DFT results

skutterudite CeRu4P12 | MACE-MPA-0 (machine-learned potential) (remark: without LO-TO splitting) | maximum zone-center phonon frequency (no LO-TO splitting): 411 cm⁻¹
Mg3H4O5 [P-3m1], +2% uniaxial strain along [1-100], other dimensions held | r2SCAN+rVV10 | reciprocal of the direction-averaged inverse hole effective mass: 1.355 m₀
CoNiGeSi [Pmn21, No. 31], -3.6% (001) biaxial strain | GGA-PBEsol | mean density of states in a window of roughly ±0.2 eV centred on EF: 0.408 states/eV per atom
beta-Fe2PO5 [I41/amd], -0.5% uniaxial strain along [110] | GGA-PBEsol | magnetization M: 0.0 μB per atom